DFT results

InGaZnO₄ (amorphous, low density, 5.53 g/cm³), In atom (bonded to 6 O at 2.05 to 2.37 Å), sample 7, generated by quenching, no defect introduced / LAK on r2SCAN geometries (remark: such values missed their lab check, which had only other elements; a learned potential made the glass) / quadrupole coupling C_Q of ¹¹⁵In: 242 MHz